Simulation summary

- HfPdIn (space group P63/mmc): MACE-MPA-0 (machine-learned potential) (remark: without LO-TO splitting) highest zone-center phonon 194 cm-1
- ZrAl2Ga (space group P4/mmm): PET-OMAD-S (machine-learned potential) elastic constant C44 63.58 GPa, Poisson's ratio (Hill average) 0.258, longitudinal speed of sound in a polycrystal 5.575 km/s, transverse speed of sound in a polycrystal 3.183 km/s, elastic Debye temperature 412.0 K
- Ba2SnGe (space group Amm2): MACE-MPA-0 (machine-learned potential) shear modulus (Hill average) 15.81 GPa, Young's modulus (Hill average) 40.85 GPa, Poisson's ratio (Hill average) 0.292, longitudinal speed of sound in a polycrystal 3.196 km/s, transverse speed of sound in a polycrystal 1.732 km/s, elastic Debye temperature 173.1 K
- TiAgGa (space group Amm2): PET-OMat-S (machine-learned potential) shear modulus (Hill average) 51.46 GPa, Young's modulus (Hill average) 133.0 GPa, highest zone-centre vibration of the computed cell 217.9 cm⁻¹, Poisson's ratio (Hill average) 0.292, longitudinal speed of sound in a polycrystal 4.846 km/s, transverse speed of sound in a polycrystal 2.627 km/s
- Sr2Ni2GaGe (space group P4mm): HSE06 lowest optical phonon at the zone centre (negative if imaginary) 17.75 cm⁻¹
- Mg3Nb2O8 (space group R-3m): r²SCAN+D3(BJ) volume 11.8 Å³/atom
- ordered CuIn0.5Ga0.5SeS (space group Fmm2), -2.25% uniaxial strain along [010]: PBEsol lowest optical phonon at the zone centre (negative if imaginary) 57.66 cm⁻¹
- ordered In0.25Ga0.5Al0.25Sb (space group R3m): vdW-DF volume 33.8 Å³/atom